Task: estimate the HSEsol result for NaLiCdO₂ [No. 12] (biaxially strained by +2.25% in the (001) plane, cell otherwise fixed).
Answer: calculated smallest direct gap 2.373 eV, energy relative to the unstrained cell 7.054 meV/atom and mean in-plane stress, positive in tension 3.784 GPa

Q: What does PET-MAD-S 1.6 (machine-learned potential) give for BSb [F-43m]?
A: The volume is 18.1 Å³ per atom.

Task: estimate the RPA@r2SCAN result for MgCdO2 [R3m].
Answer: formation energy -2.01 eV per atom

Q: What does SevenNet-0 (machine-learned potential) give for LiCaCO₃F [No. 187]?
A: The formation energy is -2.33 eV per atom.

Task: estimate the TASK result for CaZn₄S₅ [No. 119].
Answer: hole mass (harmonic mean over directions) 0.899 m_e

Q: What does PET-OMat-S (machine-learned potential) give for BaPt4In [F-43m]?
A: The longitudinal speed of sound in a polycrystal is 3.394 km/s, the transverse speed of sound in a polycrystal is 1.514 km/s and the elastic Debye temperature is 186.5 K.

Q: What does rev-vdW-DF2 give for Ba2SrCa [F-43m]?
A: The density of states within about 0.2 eV of the Fermi level is 1.546 states/eV per atom.

Q: What does DFT (r2SCAN) give for NaTiFeBiO6 [R3]?
A: The magnetic moment is 0.40 μB per atom.